When the yttrium sesquisulfide (010) surface (space group Pnma) (5.7 Å thick film) is calculated with HSE06, the specific surface energy is 0.84 J/m².